Relaxed structures from a DFT study of Pb on Si's site at the perfect screw dislocation in Si (Fd-3m)

They can include metastable forms and reference structures, such as a clean host or a free molecule. Learned potentials proposed many of the starting structures, and made any amorphous part.

The defect in the dipole's cell (PbSi575), relaxed in r2SCAN:
576
Lattice="20.3435 -18.8596 1.9249 19.8426 18.8596 -1.9245 0 0 15.3992" pbc="T T T"
Si 28.887 9.821 -0.95
Si 13.285 8.963 -0.69
Si 26.653 9.077 -0.728
Si 13.28 6.608 -0.626
Si 15.505 9.767 -0.552
Si 24.411 13.011 -0.571
Si 17.763 5.874 -0.46
Si 24.434 5.928 -0.527
Si 19.973 9.039 -0.491
Si 22.194 9.846 -0.531
Si 15.506 12.124 -0.52
Si 22.188 12.204 -0.482
Si 19.98 6.683 -0.448
Si 17.723 12.931 -0.444
Si 17.789 3.52 -0.319
Si 17.702 15.286 -0.315
Si 19.912 16.105 -0.291
Si 13.57 -0.454 0.049
Si 15.734 0.363 -0.029
Si 39.066 0.386 0.007
Si 19.853 18.457 -0.046
Si 5.597 0.443 0.081
Si 28.794 0.535 0.282
Si 24.646 -3.503 0.394
Si 13.504 -2.812 0.36
Si 5.49 2.787 0.357
Si 34.731 3.549 0.379
Si 26.867 -2.696 0.533
Si 11.319 -3.702 0.645
Pb 32.304 2.633 0.616
Si 7.721 3.509 0.607
Si 11.306 -6.02 0.721
Si 7.712 5.883 0.703
Si 29.144 -6.676 0.837
Si 30.007 6.669 0.854
Si 30.019 9.03 0.925
Si 9.053 -6.681 1.048
Si 9.927 6.651 1.05
Si 9.926 9.015 0.97
Si 31.36 -5.909 1.184
Si 27.744 3.686 1.246
Si 27.755 6.006 1.179
Si 12.162 9.756 1.191
Si 25.545 9.852 1.245
Si 31.354 -3.536 1.276
Si 12.204 2.677 1.35
Si 14.41 5.843 1.346
Si 25.544 12.216 1.304
Si 6.762 -2.662 1.38
Si 16.632 6.642 1.44
Si 23.321 6.709 1.409
Si 16.627 8.998 1.39
Si 23.317 9.066 1.376
Si 18.847 9.805 1.434
Si 14.386 12.893 1.399
Si 4.544 -3.485 1.502
Si 33.598 -2.841 1.541
Si 25.559 2.795 1.528
Si 14.425 3.485 1.492
Si 21.102 5.903 1.484
Si 18.839 12.161 1.476
Si 21.056 12.968 1.466
Si 10.286 -0.549 1.603
Si 18.913 2.734 1.639
Si 21.122 3.547 1.617
Si 21.028 15.322 1.605
Si 33.48 -0.504 1.807
Si 25.501 0.436 1.838
Si 23.336 -0.38 1.916
Si 2.2 0.417 1.906
Si 12.405 0.353 1.883
Si 18.988 0.384 1.904
Si 35.696 0.358 1.898
Si 16.782 -0.433 1.954
Si 6.676 -0.338 2.027
Si 19.168 -16.122 2.179
Si 21.377 -15.305 2.201
Si 21.281 -3.535 2.208
Si 16.832 -2.785 2.186
Si 21.351 -12.949 2.333
Si 19.096 -6.689 2.338
Si 21.313 -5.887 2.348
Si 14.62 -3.59 2.291
Si 23.491 -2.721 2.254
Si 35.708 2.704 2.284
Si 4.367 3.577 2.284
Si 16.909 -12.186 2.374
Si 23.569 -12.146 2.407
Si 16.893 -9.837 2.426
Si 23.568 -9.788 2.44
Si 19.111 -9.041 2.382
Si 14.632 -5.944 2.421
Si 14.693 -12.978 2.465
Si 25.792 -6.627 2.512
Si 10.154 -2.773 2.512
Si 12.413 -9.091 2.625
Si 25.788 -8.982 2.577
Si 12.416 -6.742 2.632
Si 28.04 -3.494 2.579
Si 28.029 -5.863 2.699
Si 8.815 2.868 2.654
Si 31.129 5.917 2.746
Si 28.8 0.569 2.812
Si 31.028 3.581 2.776
Si 8.711 0.562 2.931
Si 28.89 9.833 2.907
Si 7.933 -5.863 3.039
Si 11.06 5.848 3.042
Si 32.51 -6.754 3.108
Si 28.822 2.875 3.139
Si 7.946 -3.495 3.156
Si 30.249 -2.768 3.218
Si 11.062 3.482 3.182
Si 13.284 6.632 3.23
Si 26.656 6.719 3.165
Si 13.279 8.993 3.166
Si 26.66 9.077 3.151
Si 24.434 5.933 3.333
Si 15.507 9.771 3.302
Si 22.191 9.838 3.315
Si 15.502 12.125 3.334
Si 24.408 13 3.267
Si 17.757 5.865 3.387
Si 19.976 6.676 3.398
Si 19.971 9.032 3.356
Si 22.187 12.196 3.364
Si 17.717 12.939 3.408
Si 34.723 -3.616 3.457
Si 3.394 -2.717 3.483
Si 15.563 2.696 3.474
Si 17.778 3.51 3.525
Si 24.45 3.578 3.457
Si 17.695 15.296 3.539
Si 36.927 -2.788 3.55
Si 22.241 2.768 3.563
Si 19.906 16.107 3.564
Si 26.767 -0.338 3.713
Si 3.243 -0.377 3.821
Si 36.872 -0.431 3.775
Si 15.606 0.354 3.829
Si 22.291 0.417 3.83
Si 32.49 0.36 3.844
Si 39.083 0.384 3.833
Si 19.832 18.457 3.828
Si 13.381 -0.46 3.93
Si 20.102 -0.402 3.858
Si 5.408 0.438 3.899
Si 22.502 -16.092 4.1
Si 17.952 -3.568 4.126
Si 20.164 -2.753 4.104
Si 30.375 -0.545 4.135
Si 18.072 -15.347 4.158
Si 24.638 -3.485 4.241
Si 13.49 -2.804 4.209
Si 5.477 2.796 4.209
Si 34.519 3.493 4.248
Si 18.015 -12.987 4.279
Si 24.691 -12.929 4.335
Si 20.234 -12.177 4.269
Si 20.226 -9.819 4.309
Si 15.757 -6.723 4.334
Si 22.441 -6.656 4.298
Si 17.975 -5.922 4.257
Si 13.542 -12.238 4.444
Si 15.76 -9.078 4.367
Si 22.448 -9.015 4.351
Si 24.663 -5.848 4.393
Si 26.857 -2.664 4.358
Si 26.913 -12.149 4.505
Si 13.54 -9.884 4.505
Si 26.913 -9.794 4.518
Si 11.258 -3.526 4.459
Si 32.296 2.68 4.451
Si 7.661 3.686 4.493
Si 11.265 -5.901 4.557
Si 7.672 6.005 4.568
Si 29.148 -6.684 4.69
Si 30 6.697 4.727
Si 29.142 -9.043 4.764
Si 9.931 9.025 4.82
Si 30.01 9.049 4.789
Si 9.049 -6.664 4.905
Si 9.924 6.667 4.894
Si 31.401 -6.02 5.015
Si 31.412 -3.7 5.086
Si 27.79 5.898 5.051
Si 12.16 9.775 5.066
Si 25.528 9.876 5.094
Si 6.772 -2.694 5.199
Si 12.214 2.647 5.226
Si 27.764 3.523 5.173
Si 14.409 5.829 5.193
Si 16.63 8.991 5.238
Si 23.311 9.068 5.228
Si 25.529 12.229 5.158
Si 14.383 12.91 5.249
Si 4.551 -3.502 5.338
Si 14.433 3.467 5.345
Si 21.094 5.907 5.334
Si 16.633 6.634 5.29
Si 23.311 6.711 5.261
Si 18.85 9.804 5.281
Si 18.845 12.161 5.32
Si 21.064 12.971 5.313
Si 33.598 -2.814 5.372
Si 25.548 2.788 5.4
Si 21.041 15.328 5.449
Si 8.692 0.532 5.451
Si 18.904 2.735 5.484
Si 21.114 3.552 5.464
Si 33.661 -0.451 5.677
Si 6.573 -0.371 5.731
Si 18.968 0.384 5.73
Si 25.685 0.443 5.661
Si 16.778 -0.435 5.758
Si 23.461 -0.374 5.76
Si 2.197 0.415 5.805
Si 35.827 0.363 5.761
Si 12.302 0.323 5.877
Si 19.195 -16.126 6.039
Si 16.825 -2.784 6.027
Si 21.399 -15.313 6.055
Si 14.615 -3.593 6.136
Si 21.289 -3.53 6.063
Si 23.505 -2.716 6.113
Si 35.677 2.704 6.102
Si 4.368 3.575 6.143
Si 21.36 -12.956 6.182
Si 16.887 -12.211 6.227
Si 19.102 -9.049 6.234
Si 19.094 -6.693 6.192
Si 21.314 -5.886 6.2
Si 14.663 -13.011 6.332
Si 23.578 -12.152 6.258
Si 16.88 -9.853 6.277
Si 23.569 -9.796 6.289
Si 14.632 -5.946 6.263
Si 25.795 -9.014 6.42
Si 12.408 -6.728 6.435
Si 25.788 -6.652 6.356
Si 28.009 -3.499 6.402
Si 8.825 2.755 6.359
Si 12.406 -9.084 6.451
Si 28.012 -5.866 6.542
Si 10.164 -2.882 6.505
Si 31.122 3.485 6.471
Si 31.131 5.858 6.568
Si 30.357 -0.575 6.657
Si 10.267 -0.577 6.781
Si 28.881 9.836 6.762
Si 7.916 -5.858 6.898
Si 30.258 -2.883 6.927
Si 11.043 5.845 6.884
Si 32.504 -6.729 7.001
Si 7.915 -3.494 7.034
Si 11.032 3.477 7.003
Si 26.644 6.735 6.974
Si 13.286 8.962 7.007
Si 26.65 9.083 6.977
Si 28.908 2.76 7.092
Si 13.28 6.607 7.072
Si 15.507 9.764 7.144
Si 24.41 13.012 7.128
Si 17.762 5.873 7.24
Si 24.43 5.93 7.177
Si 19.972 9.039 7.208
Si 22.193 9.846 7.168
Si 15.508 12.12 7.172
Si 22.188 12.204 7.218
Si 34.709 -3.594 7.298
Si 3.416 -2.72 7.324
Si 15.578 2.704 7.332
Si 24.43 3.575 7.314
Si 19.979 6.683 7.252
Si 17.724 12.931 7.253
Si 36.919 -2.783 7.409
Si 22.224 2.766 7.409
Si 17.787 3.52 7.379
Si 17.703 15.287 7.382
Si 19.914 16.104 7.406
Si 32.394 0.325 7.555
Si 22.284 0.413 7.635
Si 19.855 18.456 7.65
Si 13.57 -0.453 7.749
Si 3.375 -0.377 7.677
Si 20.079 -0.405 7.685
Si 26.662 -0.371 7.708
Si 36.87 -0.433 7.677
Si 15.734 0.363 7.671
Si 39.061 0.386 7.706
Si 5.599 0.442 7.779
Si 20.153 -2.754 7.95
Si 22.503 -16.091 7.967
Si 18.047 -15.338 7.983
Si 17.942 -3.565 7.973
Si 28.781 0.533 7.99
Si 18.017 -12.984 8.125
Si 20.235 -12.179 8.113
Si 22.438 -6.663 8.148
Si 17.966 -5.921 8.106
Si 24.644 -3.505 8.094
Si 13.504 -2.811 8.06
Si 5.497 2.786 8.057
Si 34.527 3.471 8.089
Si 24.694 -12.929 8.195
Si 20.225 -9.823 8.156
Si 15.752 -9.082 8.217
Si 22.445 -9.019 8.198
Si 15.746 -6.724 8.185
Si 24.661 -5.863 8.24
Si 26.864 -2.696 8.235
Si 32.308 2.647 8.229
Si 13.522 -12.228 8.294
Si 11.319 -3.699 8.345
Si 7.726 3.509 8.306
Si 26.908 -12.129 8.404
Si 13.523 -9.863 8.353
Si 26.91 -9.778 8.395
Si 11.305 -6.017 8.422
Si 7.714 5.883 8.401
Si 29.145 -6.672 8.535
Si 29.145 -9.036 8.615
Si 30.011 6.677 8.558
Si 30.018 9.037 8.629
Si 9.928 6.651 8.748
Si 9.926 9.014 8.668
Si 9.05 -6.669 8.754
Si 31.36 -5.906 8.879
Si 27.759 6.007 8.881
Si 12.163 9.755 8.888
Si 25.54 9.857 8.948
Si 31.353 -3.532 8.971
Si 12.204 2.678 9.049
Si 27.744 3.686 8.958
Si 14.409 5.844 9.045
Si 25.542 12.221 9.006
Si 6.762 -2.66 9.078
Si 16.632 6.643 9.139
Si 23.317 6.712 9.111
Si 16.627 8.999 9.088
Si 23.314 9.069 9.077
Si 18.846 9.806 9.133
Si 14.385 12.894 9.083
Si 4.544 -3.485 9.201
Si 33.584 -2.808 9.224
Si 25.558 2.795 9.236
Si 14.424 3.486 9.192
Si 21.099 5.904 9.185
Si 18.838 12.161 9.174
Si 21.056 12.969 9.166
Si 10.286 -0.548 9.302
Si 18.905 2.733 9.339
Si 21.112 3.547 9.317
Si 21.029 15.322 9.304
Si 33.471 -0.461 9.501
Si 25.496 0.435 9.543
Si 23.332 -0.382 9.618
Si 2.201 0.416 9.603
Si 12.405 0.354 9.583
Si 18.986 0.383 9.604
Si 35.697 0.358 9.606
Si 16.78 -0.433 9.654
Si 6.677 -0.336 9.726
Si 19.16 -16.122 9.879
Si 21.373 -15.306 9.9
Si 21.277 -3.541 9.908
Si 16.831 -2.786 9.886
Si 21.35 -12.951 10.032
Si 19.088 -6.701 10.038
Si 21.306 -5.895 10.048
Si 14.619 -3.589 9.99
Si 23.487 -2.725 9.954
Si 35.657 2.702 9.964
Si 4.37 3.576 9.98
Si 16.882 -12.221 10.073
Si 23.569 -12.148 10.107
Si 16.875 -9.863 10.125
Si 23.566 -9.79 10.139
Si 19.097 -9.058 10.081
Si 14.631 -5.944 10.121
Si 14.658 -13.026 10.167
Si 25.789 -6.63 10.212
Si 10.154 -2.77 10.213
Si 12.411 -9.088 10.326
Si 25.786 -8.985 10.276
Si 12.416 -6.74 10.332
Si 28.036 -3.5 10.278
Si 31.151 3.482 10.252
Si 28.026 -5.867 10.399
Si 8.817 2.868 10.354
Si 31.148 5.851 10.405
Si 28.799 0.559 10.509
Si 8.711 0.563 10.631
Si 28.885 9.845 10.601
Si 7.929 -5.852 10.741
Si 11.06 5.849 10.742
Si 32.51 -6.756 10.802
Si 28.902 2.865 10.794
Si 26.659 9.079 10.85
Si 7.944 -3.487 10.857
Si 30.246 -2.783 10.915
Si 11.063 3.482 10.883
Si 13.284 6.633 10.93
Si 26.656 6.721 10.865
Si 13.278 8.995 10.865
Si 24.433 5.935 11.032
Si 15.505 9.775 10.998
Si 22.189 9.84 11.017
Si 15.5 12.13 11.026
Si 24.406 13.003 10.969
Si 34.722 -3.615 11.128
Si 17.755 5.867 11.088
Si 19.973 6.677 11.099
Si 19.969 9.034 11.056
Si 22.185 12.198 11.065
Si 17.717 12.938 11.106
Si 36.927 -2.789 11.246
Si 3.394 -2.717 11.183
Si 15.561 2.697 11.174
Si 17.776 3.511 11.226
Si 24.436 3.579 11.151
Si 17.694 15.295 11.237
Si 22.231 2.767 11.259
Si 19.905 16.107 11.262
Si 26.766 -0.343 11.414
Si 3.243 -0.377 11.52
Si 36.881 -0.434 11.475
Si 15.605 0.355 11.529
Si 22.288 0.417 11.531
Si 39.088 0.383 11.528
Si 19.834 18.458 11.527
Si 13.38 -0.46 11.63
Si 20.1 -0.404 11.558
Si 32.492 0.345 11.551
Si 5.408 0.438 11.598
Si 22.507 -16.093 11.794
Si 18.034 -15.346 11.838
Si 17.951 -3.571 11.826
Si 20.162 -2.756 11.804
Si 30.374 -0.566 11.826
Si 24.634 -3.49 11.94
Si 13.49 -2.803 11.909
Si 5.477 2.796 11.908
Si 18.009 -12.989 11.976
Si 24.691 -12.931 12.033
Si 20.229 -12.181 11.966
Si 20.221 -9.823 12.008
Si 22.443 -9.019 12.049
Si 15.755 -6.727 12.033
Si 22.437 -6.66 11.997
Si 17.973 -5.925 11.957
Si 34.518 3.489 11.952
Si 13.537 -12.241 12.137
Si 15.757 -9.084 12.066
Si 24.659 -5.853 12.092
Si 26.853 -2.672 12.057
Si 32.292 2.677 12.073
Si 26.913 -12.151 12.204
Si 13.537 -9.888 12.204
Si 26.911 -9.797 12.217
Si 11.258 -3.524 12.159
Si 7.661 3.685 12.193
Si 11.265 -5.898 12.257
Si 7.672 6.004 12.268
Si 29.146 -6.691 12.389
Si 30.009 6.681 12.386
Si 29.14 -9.048 12.463
Si 9.93 9.024 12.52
Si 30.011 9.037 12.462
Si 9.046 -6.655 12.603
Si 9.924 6.666 12.594
Si 31.4 -6.033 12.712
Si 27.8 5.888 12.74
Si 31.41 -3.716 12.781
Si 27.779 3.51 12.827
Si 12.16 9.774 12.767
Si 25.528 9.876 12.793
Si 6.771 -2.692 12.901
Si 12.214 2.648 12.927
Si 14.409 5.83 12.893
Si 16.627 8.997 12.938
Si 23.31 9.069 12.927
Si 25.529 12.229 12.858
Si 14.385 12.904 12.95
Si 4.55 -3.5 13.04
Si 14.432 3.468 13.046
Si 21.094 5.907 13.033
Si 16.631 6.638 12.99
Si 23.311 6.712 12.96
Si 18.848 9.805 12.981
Si 18.842 12.162 13.021
Si 21.062 12.972 13.014
Si 33.609 -2.852 13.053
Si 25.553 2.788 13.074
Si 21.039 15.329 13.15
Si 8.692 0.532 13.152
Si 18.903 2.735 13.184
Si 21.112 3.552 13.163
Si 33.689 -0.507 13.343
Si 6.572 -0.369 13.433
Si 18.967 0.384 13.43
Si 25.686 0.444 13.358
Si 16.778 -0.435 13.457
Si 23.463 -0.374 13.459
Si 2.198 0.415 13.504
Si 35.838 0.356 13.461
Si 12.301 0.323 13.577
Si 19.191 -16.125 13.711
Si 21.395 -15.313 13.739
Si 16.825 -2.785 13.726
Si 14.615 -3.594 13.835
Si 21.289 -3.531 13.762
Si 23.505 -2.716 13.812
Si 35.726 2.706 13.776
Si 4.363 3.574 13.839
Si 21.359 -12.958 13.878
Si 16.886 -12.211 13.925
Si 19.101 -9.05 13.933
Si 19.094 -6.694 13.892
Si 21.313 -5.887 13.9
Si 14.663 -13.013 14.025
Si 23.576 -12.156 13.956
Si 16.879 -9.854 13.977
Si 23.565 -9.801 13.988
Si 14.631 -5.948 13.961
Si 31.027 3.534 13.998
Si 12.406 -9.087 14.147
Si 25.79 -9.023 14.119
Si 12.408 -6.73 14.133
Si 25.78 -6.663 14.055
Si 27.993 -3.527 14.099
Si 8.824 2.755 14.06
Si 28.002 -5.886 14.242
Si 10.164 -2.882 14.205
Si 31.123 5.872 14.242
Si 30.325 -0.637 14.336
Si 10.267 -0.577 14.481
Si 7.915 -5.858 14.598
Si 30.237 -2.93 14.623
Si 11.043 5.845 14.585
Si 32.504 -6.732 14.703
Si 7.915 -3.493 14.735
Si 11.031 3.477 14.704
Si 26.649 6.728 14.664
Si 28.887 2.757 14.758
Si 34.713 -3.604 14.998
Si 3.413 -2.719 15.026
Si 15.58 2.704 15.033
Si 24.44 3.573 15
Si 36.92 -2.788 15.109
Si 22.231 2.767 15.104
Si 32.398 0.109 15.206
Si 22.287 0.414 15.333
Si 3.372 -0.375 15.379
Si 20.081 -0.403 15.383
Si 26.671 -0.369 15.403
Si 36.877 -0.438 15.377
Si 20.155 -2.753 15.649
Si 22.496 -16.091 15.659
Si 18.081 -15.334 15.664
Si 17.943 -3.564 15.672
Si 18.023 -12.979 15.821
Si 20.239 -12.175 15.811
Si 22.44 -6.661 15.848
Si 17.967 -5.919 15.806
Si 24.692 -12.93 15.894
Si 20.228 -9.819 15.855
Si 15.753 -9.08 15.917
Si 22.448 -9.017 15.897
Si 15.747 -6.723 15.883
Si 24.662 -5.862 15.939
Si 13.525 -12.232 15.988
Si 26.907 -12.13 16.104
Si 13.523 -9.866 16.051
Si 26.909 -9.78 16.095
Si 29.145 -9.038 16.316
